Computed values

Within hybrid DFT (HSE06), a neutral missing Al atom (V$_\text{Al}$) in AlB$_2$As$_3$ (P3m1) (54-atom supercell) is found to have a theoretical maximum gap around the Fermi energy of 0.332 eV and a theoretical gap between the highest occupied and lowest unoccupied levels of 0.000 eV.

A neutral missing Mg atom (V$_\text{Mg}$) in Bi$_2$Mg$_2$Ba (I4/mmm) (45-atom supercell) was studied in DFT (r2SCAN), where its theoretical maximum gap around the Fermi energy equals 0.508 eV and its theoretical gap between the highest occupied and lowest unoccupied levels equals 0.000 eV.

Within DD-RSH-CAM, Al$_2$Ga$_6$P$_7$Sb (P1) is found to have a theoretical maximum gap around the Fermi energy of 1.448 eV and a theoretical gap between the highest occupied and lowest unoccupied levels of 1.448 eV.

Within GAM, a neutral Rb interstitial (Rb$_\text{i}$) in Rb$_2$GeF$_6$ (P6$_3$mc) (36-atom supercell) is found to have a theoretical maximum gap around the Fermi energy of 5.203 eV and a theoretical gap between the highest occupied and lowest unoccupied levels of 0.000 eV.

Within HSE06+D3(BJ), a neutral S-on-Pt antisite (next to 6 S) in HfPt2S3Se3 (P3m1) (36-atom cell) is found to have a theoretical maximum gap around the Fermi energy of 0.586 eV and a theoretical gap between the highest occupied and lowest unoccupied levels of 0.586 eV.

Within hybrid DFT (HSE06), a neutral missing S atom (V$_\text{S}$) (site 2 of 3) in AlCrLa$_3$S$_7$ (P6$_3$) (24-atom supercell) (remark: doubtful) is found to have a theoretical maximum gap around the Fermi energy of 0.759 eV.

A P atom occupying a N lattice site (P$_\text{N}$) (site 3 of 5) in In$_3$Sc$_3$Y$_2$N$_8$ (C2/m) (1/16 substitution) was studied in r²SCAN0, where its theoretical maximum gap around the Fermi energy equals 2.815 eV and its theoretical gap between the highest occupied and lowest unoccupied levels equals 2.815 eV.

Within BEEF-vdW, HgTi$_2$Cl$_4$ (C2/m) (remark: doubtful: it relaxed to a cell whose proportions differ from the given one's by over 8%) is found to have a theoretical maximum gap around the Fermi energy of 0.243 eV and a theoretical gap between the highest occupied and lowest unoccupied levels of 0.243 eV.

Te substituting for As (site 2 of 5) in In2Ga2BAs5 (Cm) (1 in 15) was studied in hybrid DFT (HSE06), where its theoretical maximum gap around the Fermi energy equals 0.626 eV and its theoretical gap between the highest occupied and lowest unoccupied levels equals 0.000 eV.

Within HISS, a Mg atom occupying a W lattice site (Mg$_\text{W}$) in scheelite WCaO$_4$ (1/8 substitution) is found to have a theoretical maximum gap around the Fermi energy of 4.379 eV, a theoretical gap between the highest occupied and lowest unoccupied levels of 4.379 eV, a total magnetic moment per cell of 4 Bohr magnetons and a largest on-site spin moment of 0.834 Bohr magnetons.

AsS2 (P21) was studied in optPBE-vdW, where its theoretical maximum gap around the Fermi energy equals 1.233 eV and its theoretical gap between the highest occupied and lowest unoccupied levels equals 1.233 eV.

A neutral H interstitial defect (H$_\text{i}$) in Ba$_6$S$_5$Te (C2/m) (36-atom supercell) was studied in hybrid DFT (HSE06), where its theoretical maximum gap around the Fermi energy equals 1.367 eV, its theoretical gap between the highest occupied and lowest unoccupied levels equals 1.367 eV, its total magnetic moment per cell equals 1 Bohr magnetons and its largest on-site spin moment equals 0.293 Bohr magnetons.

A 2D form of RhPoBr was studied in DFT (PBEsol), where its theoretical maximum gap around the Fermi energy equals 1.035 eV and its theoretical gap between the highest occupied and lowest unoccupied levels equals 1.035 eV.

Within hybrid DFT (HSE06), Sc$_4$N$_2$Se$_3$ (C2/m) is found to have a theoretical maximum gap around the Fermi energy of 2.294 eV and a theoretical gap between the highest occupied and lowest unoccupied levels of 2.294 eV.

Ba6HfO8 (Fm-3m) was studied in hybrid DFT (HSE06), where its theoretical maximum gap around the Fermi energy equals 3.713 eV and its theoretical gap between the highest occupied and lowest unoccupied levels equals 3.713 eV.

Within hybrid DFT (HSE06), a Te atom occupying a S lattice site (Te$_\text{S}$) (site 3 of 8) in Hg$_3$Cd$_5$S$_8$ (P3m1) (1/24 substitution) (remark: doubtful) is found to have a theoretical maximum gap around the Fermi energy of 1.012 eV.

Within hybrid DFT (HSE06), Ge substituting for B in LiBaBO3 (P21/c) (1 in 8) is found to have a theoretical maximum gap around the Fermi energy of 2.209 eV, a theoretical gap between the highest occupied and lowest unoccupied levels of 2.143 eV, a total magnetic moment per cell of 1 Bohr magnetons and a largest on-site spin moment of 0.122 Bohr magnetons.

Within evGW0@r²SCAN, a neutral S interstitial (S$_\text{i}$) in Zn$_3$Be$_2$SSe$_4$ (Cm) (30-atom supercell) is found to have a theoretical maximum gap around the Fermi energy of 3.692 eV and a theoretical gap between the highest occupied and lowest unoccupied levels of 3.692 eV.

Within hybrid DFT (HSE06), In substituting for Zn in MgZnSi2P4 (I-4) (1 in 5) is found to have a theoretical maximum gap around the Fermi energy of 1.946 eV and a theoretical gap between the highest occupied and lowest unoccupied levels of 0.000 eV.

Within DFT (LDA), CaB$_2$S$_4$ (Cccm) is found to have a theoretical maximum gap around the Fermi energy of 2.262 eV and a theoretical gap between the highest occupied and lowest unoccupied levels of 2.262 eV.

Within HSEsol, Ni substituting for Si in orthorhombic ZnSiN2 (Pna21) (1 in 8) is found to have a theoretical maximum gap around the Fermi energy of 1.887 eV, a theoretical gap between the highest occupied and lowest unoccupied levels of 0.789 eV, a total magnetic moment per cell of 2 Bohr magnetons and a largest on-site spin moment of 1.441 Bohr magnetons.

Within hybrid DFT (HSE06), Sc2Ni2O7 (Fd-3m) is found to have a theoretical maximum gap around the Fermi energy of 2.071 eV and a theoretical gap between the highest occupied and lowest unoccupied levels of 2.071 eV.

A Ta dopant on a Ba site in BaNiO3 (No. 186) (1 out of 6) was studied in DFT (r2SCAN), where its theoretical maximum gap around the Fermi energy equals 1.353 eV and its theoretical gap between the highest occupied and lowest unoccupied levels equals 1.353 eV.

In4Se3S (R3m) was studied in HSE06+D3(BJ), where its theoretical maximum gap around the Fermi energy equals 1.251 eV and its theoretical gap between the highest occupied and lowest unoccupied levels equals 1.251 eV.